DFT results

19H-SiC in P3m1 was studied in r2SCAN (remark: signs depend on the cell's orientation), where its Pockels coefficient (r51) equals 0.29 pm/V, its Pockels coefficient (r13) equals 0.28 pm/V, its Pockels coefficient (r33) equals -0.18 pm/V and its Pockels coefficient (r22) equals -0.07 pm/V.